Na2In2SiS6 in Cc, monoclinic, substitutional iodine impurity at the sulfur site (I_S) (site 1 of 6), 1/24 substitution
functional: DFT-LDA
remark: doubtful: the moment doesn't fit the electron count, so bands are partly filled on this k-mesh
total magnetization of the cell: 0.889 μ_B
highest spin magnetic moment among all atomic sites: 0.399 μ_B